Computed values

AlH2(Me-amd) adsorbed on Rh(111), Me-amd: N,N'-dimethylacetamidinate
functional: optB88-vdW//rev-vdW-DF2
remark: the same calculation in rev-vdW-DF2 missed its lab check; a bond is so stretched that an adsorbate may be little more than its pieces; some starts fell apart, so it may be short-lived
adsorption energy ΔE$_{ads}$ (exothermic negative): -3.56 eV
formation energy relative to Al(s), CH$_4$(g), NH$_3$(g) and H$_2$(g): 0.27 eV